O vacancy holding one H in amorphous In-Ti oxide (In:Ti = 5:1), mean value over the sites | DD-PBE0 (remark: a learned potential made the glass; not checked against measurements; leaves out levels buried in the valence band, so may be too shallow; some of its traps are shallow in r2SCAN, and may ionise in a larger cell) | filled Kohn-Sham defect level relative to the conduction band minimum (charge -1) -1.62 eV
oxygen vacancy in amorphous Al–Sn–Zn–O (Al:Sn:Zn = 1:2:4), mean value over the sites | HISS (remark: a learned potential made the glass; leaves out levels buried in the valence band, so may be too shallow) | filled Kohn-Sham defect level relative to the conduction band minimum (charge 0) -2.00 eV
H interstitial in 3:1:2 (In:Al:Zn) amorphous In-Al-Zn oxide, mean value over the sites | r²SCAN (remark: a learned potential made the glass; not checked against measurements; leaves out levels buried in the valence band, so may be too shallow; some of its traps are shallow in r2SCAN, and may ionise in a larger cell) | filled Kohn-Sham defect level relative to the conduction band minimum (charge -1, as a hydroxyl beside two trapped electrons) -0.21 eV
one H atom captured by and sitting in an O vacancy of amorphous SnO2, mean value over the sites | HISS (remark: a learned potential made the glass; not checked against measurements; leaves out levels buried in the valence band, so may be too shallow; some of its traps are shallow in r2SCAN, and may ionise in a larger cell) | filled Kohn-Sham defect level relative to the conduction band minimum (charge -1) -1.16 eV
O vacancy in amorphous In-Ga-Sn-Zn oxide (In:Ga:Sn:Zn = 2:1:1:2), mean value over the sites | DD-PBE0 (remark: a learned potential made the glass; leaves out levels buried in the valence band, so may be too shallow; some of its traps are shallow in r2SCAN, and may ionise in a larger cell) | filled Kohn-Sham defect level relative to the conduction band minimum (charge 0) -1.85 eV
oxygen vacancy (V_O) in amorphous indium silicon oxide with In:Si = 14:1, mean value over the sites | HSE06 (relaxed in HSE06) (remark: a learned potential made the glass; probably too shallow; leaves out levels buried in the valence band, so may be too shallow; some of its traps are shallow in r2SCAN, and may ionise in a larger cell) | filled Kohn-Sham defect level relative to the conduction band minimum (charge 0) -0.98 eV